First-principles data

intermetallic CoAg$_2$Al$_3$ (No. 156), opposite spins on successive (10$\bar{1}$0) layers | BLYP | density of states within about 0.4 eV of the Fermi energy 0.582 states/eV per atom | largest atomic spin magnetic moment 0.001 μ_B
Au4In7Sb (Amm2) | DFT-PBEsol (remark: doubtful) | density of states within about 0.4 eV of the Fermi energy 0.324 states/eV per atom
Ir5Sn7 (I4mm), +3% uniaxial strain along [001], other dimensions held | PW91 (remark: doubtful) | density of states within about 0.4 eV of the Fermi energy 0.386 states/eV per atom
intermetallic NaYIr$_5$Ag$_5$ (No. 35) | DFT (r2SCAN) | density of states within about 0.4 eV of the Fermi energy 0.573 states/eV per atom
La4C2N5 (C2/m), on the lattice of La4B2N5 | DFT-PBEsol | density of states within about 0.4 eV of the Fermi energy 0.289 states/eV per atom
ZrWS4 (Pc) | DFT-PBE | density of states within about 0.4 eV of the Fermi energy 0.442 states/eV per atom
Ni$_2$H (nickel hydride) (No. 166), ferromagnetic | DFT-PBE (remark: doubtful) | density of states within about 0.4 eV of the Fermi energy 1.026 states/eV per atom | spin polarization ratio near the Fermi energy -30.83 %
intermetallic YCu$_4$Al$_8$ (No. 139), biaxially strained by -1.5% in the (001) plane | DFT-PBEsol | density of states within about 0.4 eV of the Fermi energy 0.259 states/eV per atom | strain energy 5.170 meV atom⁻¹ | average in-plane normal stress (+ tensile, − compressive) -3.709 GPa
Ti$_3$CN$_2$ (No. 69) | DFT (r2SCAN) | density of states within about 0.4 eV of the Fermi energy 0.330 states/eV per atom | total energy with respect to the Cmmm-ordered phase 1.287 meV atom⁻¹
W$_2$TiRuO$_8$ (tungsten titanium ruthenium oxide) (No. 6), biaxially strained by +1.5% in the (001) plane | DFT (LDA) | density of states within about 0.4 eV of the Fermi energy 0.448 states/eV per atom
WMo$_2$N$_3$ (tungsten molybdenum nitride) (No. 164) | AM05 | density of states within about 0.4 eV of the Fermi energy 0.453 states/eV per atom
CdMnSe$_2$ (cadmium manganese selenide) (No. 166), biaxially strained by +2.4% in the (0001) plane | DFT (LDA) | density of states within about 0.4 eV of the Fermi energy 0.161 states/eV per atom | largest atomic spin magnetic moment 4.566 μ_B | strain energy 7.641 meV atom⁻¹ | average in-plane normal stress (+ tensile, − compressive) 2.595 GPa